{"formula": "tungsten on the gallium site near the interface of a-Al2O3 on a-InGa3Zn2O8", "case": "6.4 Å into the amorphous InGa3Zn2O8 from interface 1", "xc": "TASK", "remark": "one site in one model; shallow levels aren't counted; includes a wider rearrangement of the stack", "stable charge with the Fermi level at the VBM of amorphous InGa3Zn2O8 [e]": 3, "stable charge with the Fermi level at the CBM of amorphous InGa3Zn2O8 [e]": 2}